Mo(C<sub>2</sub>H<sub>4</sub>)Cl<sub>4</sub>* fragmentation step giving MoCl<sub>4</sub>* + C<sub>2</sub>H<sub>4</sub>* on an Mo(110) slab by RPBE//rev-vdW-DF2 (remark: this method puts whole depositions too far uphill) => reaction energy (each species adsorbed separately) -0.90 eV
Ru(0001) with 4.0×10¹⁴ F/cm² on its terrace, etch step *RuOF2 + *F → RuOF3(g) (the Ru is an adatom, and takes F from the terrace), surface area of 1.01 nm² per cell by RPBE//r2SCAN+rVV10 (remark: not checked against measurements; other bonds change too; the open-shell product is less sure) => reaction energy (to the separated products) 2.92 eV, desorption energy of the gaseous product 2.83 eV, desorption energy of the gaseous product (from its lowest adsorbed form found) 2.52 eV